Calculated properties

LaYCu2 (space group P4/mmm), neutral Y vacancy, 32-atom cell, from the pure elements by mBEEF (remark: doubtful: it includes the strain energy of another functional's geometry) → energy of formation 1.9 eV